Calculated properties

Zr2TiN [No. 71]
functional: r²SCAN
crystal density: 5.99 g cm⁻³
ΔE vs. competing phases: 31 meV atom⁻¹
E_coh per atom: 6.25 eV atom⁻¹
N(EF): 0.60 per eV per atom

RuRh [No. 187]
functional: r²SCAN
net magnetization: 0.00 μB per atom

CrVO3 [No. 161]
functional: r²SCAN+U+rVV10
average volume per atom: 9.8 Å^3/atom

TiTa3B4 [Pmm2]
functional: r²SCAN
elastic shear modulus: 222 GPa
modulus of elasticity: 526 GPa